Calculated properties

Within LDA, trigonal CsYCdI₆ (#149) is found to have a ΔH_f of -1.51 eV/atom. Within r2SCAN, Sn9Si (I-4) is found to have a ΔH_f of 0.04 eV/atom. tetragonal MoPt₂Ag (#123) was studied in HSE06, where its ΔH_f equals -0.25 eV/atom. tetragonal CrMoNi₁₀ (#139) was studied in r2SCAN (remark: doubtful), where its ΔH_f equals 0.04 eV/atom. Na2RuCl6 (R-3) was studied in PBEsol (remark: doubtful: it includes the strain energy of another functional's geometry), where its ΔH_f equals -1.13 eV/atom. orthorhombic ZnAgAsO₄ (#63) was studied in r2SCAN+D3(BJ), where its ΔH_f equals -1.21 eV/atom. Within r2SCAN, tetragonal SrCd₃S₄ (#123) is found to have a ΔH_f of -1.13 eV/atom. BaSn2O3 (C2/c) was studied in r2SCAN+D3(BJ)-ATM (remark: doubtful: it includes the strain energy of another functional's geometry), where its ΔH_f equals -2.00 eV/atom. Within LDA, hexagonal Ag₃Sn (#194) (remark: doubtful: it includes the strain energy of another functional's geometry) is found to have a ΔH_f of 0.00 eV/atom. Experiment gives Ag3Sn (ε, Pmmn) a formation enthalpy of -0.0433 eV/atom (298 K, nominal composition Ag0.744Sn0.256, tin solution calorimetry). Within LDA, orthorhombic MgGe₂O₅ (#63) is found to have a ΔH_f of -2.15 eV/atom. hexagonal Nb₃N (#187) was studied in rMS-RPBEl, where its ΔH_f equals -0.32 eV/atom. Within SevenNet-0 (machine-learned potential), MgSnP2O8 (C2/m) is found to have a ΔH_f of -2.25 eV/atom. Sn8CSi (I-4) was studied in PET-OMAD-S (machine-learned potential), where its ΔH_f equals 0.25 eV/atom. Within LDA, Zn2CdTe3 (Cmc21) is found to have a ΔH_f of -0.26 eV/atom. orthorhombic ScIn₂N₃ (#44) was studied in MS2 (remark: doubtful: it includes the strain energy of another functional's geometry), where its ΔH_f equals -0.52 eV/atom. Within HSE06, orthorhombic BaSrFe₂Rh₂P₄ (#21) is found to have a ΔH_f of -0.74 eV/atom. Within rev-vdW-DF2, monoclinic Ti₆LiZn₂Sn₃ (#12) (remark: doubtful: it includes the strain energy of another functional's geometry) is found to have a ΔH_f of -0.26 eV/atom. orthorhombic Au₂SiSe₃ (#44) was studied in LDA, where its ΔH_f equals 0.07 eV/atom. Within PBEsol, InSb2GaAlAs5 (Cm) is found to have a ΔH_f of 0.01 eV/atom. trigonal HfZr₂C₃ (#156) was studied in PBEsol, where its ΔH_f equals -0.24 eV/atom. Within PET-OMat-S (machine-learned potential), tetragonal MgWPt₂ (#123) is found to have a ΔH_f of -0.50 eV/atom. Within HSE06, orthorhombic Mg₃SSe₂ (#71) (remark: doubtful: it includes the strain energy of another functional's geometry) is found to have a ΔH_f of -1.46 eV/atom. Within PBEsol, tetragonal Ta₂WV (#123) is found to have a ΔH_f of -0.03 eV/atom. trigonal HfPt₂Se₅Te (#156) was studied in vdW-DF3-opt2, where its ΔH_f equals -0.66 eV/atom. Within WC, trigonal CsKTiF₆ (#149) (remark: doubtful: it includes the strain energy of another functional's geometry) is found to have a ΔH_f of -3.26 eV/atom. Within r2SCAN, rhombohedral SrNiCuSi (#160) is found to have a ΔH_f of -0.41 eV/atom. Within r2SCAN+SOC, BaPt2Zn2 (I4/mmm) (remark: doubtful: it includes the strain energy of another functional's geometry) is found to have a ΔH_f of -0.66 eV/atom. Within PBEsol, hexagonal CoCu₂ (#189) is found to have a ΔH_f of 0.24 eV/atom. Within PET-OMAD-S (machine-learned potential), tetragonal Zn₅S₄Te (#119) is found to have a ΔH_f of -0.71 eV/atom. Within OFR2, tetragonal HfPtAg (#107) is found to have a ΔH_f of -0.70 eV/atom. Within PET-OMAD-S (machine-learned potential), trigonal Nb₄V₃Mo₂ (#164) is found to have a ΔH_f of -0.04 eV/atom. Within r2SCAN, orthorhombic Au₂In (#63) (remark: doubtful: it relaxed to a cell whose proportions differ from the given one's by over 8%) is found to have a ΔH_f of -0.16 eV/atom.